DFT results

Crystal; Method; Work of separation [J/m²]; Interface dipole [eV]
I-42d CuInTe2(001) on I-42d ZnSnSb2(100), fit 2; r2SCAN+rVV10; 1.25; -0.05